{"formula": "L12 Mn3Ge", "sg": "Pm-3m", "xc": "DFT (LDA)", "remark": "doubtful: it includes the strain energy of another functional's geometry", "formation energy [eV/atom]": 0.24}
{"formula": "RbScSe2", "sg": "R-3m", "xc": "WC", "formation energy [eV/atom]": -1.62}
{"formula": "NaAgZnS2", "sg": "P3m1", "xc": "DFT (r2SCAN)", "formation energy [eV/atom]": -0.75}
{"formula": "Cs2S", "sg": "Fm-3m", "xc": "RPA@r²SCAN", "formation energy [eV/atom]": -1.30, "observed": "Cs2S (Pnma): formation enthalpy -339 kJ/mol (298 K)"}
{"formula": "Y3MgO", "sg": "Pm-3m", "xc": "LAK", "formation energy [eV/atom]": -1.32}
{"formula": "YCu3Ga2", "sg": "Cmmm", "xc": "DFT (r2SCAN)", "formation energy [eV/atom]": -0.43}
{"formula": "BiBa", "sg": "C2/m", "xc": "SG4", "formation energy [eV/atom]": -0.83}
{"formula": "L21 InAu2Y", "xc": "DFT (LDA)", "formation energy [eV/atom]": -0.80}
{"formula": "MgSbSe2Br", "sg": "C2/m", "xc": "hybrid DFT (HSE06)", "formation energy [eV/atom]": -0.93}
{"formula": "InCu5P", "sg": "P4/mmm", "xc": "AM05", "formation energy [eV/atom]": -0.04}
{"formula": "ordered Cd0.25Zn0.75Se0.5Te0.5", "sg": "P3m1", "xc": "DFT (LDA)", "formation energy [eV/atom]": -0.47}
{"formula": "TaRb3Te2Po2", "sg": "Fmm2", "xc": "r²SCAN+D3(BJ)-ATM", "formation energy [eV/atom]": -0.84}
{"formula": "NiCu2W", "sg": "Pmmm", "xc": "DFT (PBEsol)", "formation energy [eV/atom]": 0.25}
{"formula": "Co2NiZnN", "sg": "P4/mmm", "xc": "DFT (LDA)", "remark": "doubtful: it includes the strain energy of another functional's geometry", "formation energy [eV/atom]": -0.25}
{"formula": "SrPt2ZnCd", "sg": "I-4m2", "xc": "optPBE-vdW", "formation energy [eV/atom]": -0.64}
{"formula": "SnPd2Li", "sg": "Fm-3m", "xc": "hybrid DFT (HSE06)", "formation energy [eV/atom]": -0.80}